Simulation summary

[DFT (PBE)] NbP (space group I41md), (110) surface, 3.5 Å film: work function = 4.17 eV